| Formula | Symmetry | Method | Result |
|---|---|---|---|
| BaBiSr | I4/mmm | r²SCAN | calculated band gap 0.00 eV |
| AuCu2KO4 | P4/mmm | a learned potential, on a structure that the potential relaxed and DFT didn't | MLIP-relaxed volume (no DFT relaxation) 14.93 Å3/atom; energy of formation ΔEf from a machine-learned interatomic potential at the geometry optimized with that potential rather than DFT -0.704 eV per atom; energy relative to competing phases from a machine-learning potential, on a geometry optimized with the potential but not with DFT 118 meV/atom |
| Rb2CuInI6 | P1 | HSE06 | calculated smallest valence-to-conduction band separation at the same k-point 1.55 eV |
| lanthanum tungsten nitride | Cmcm | r²SCAN | ΔEf -1.19 eV per atom |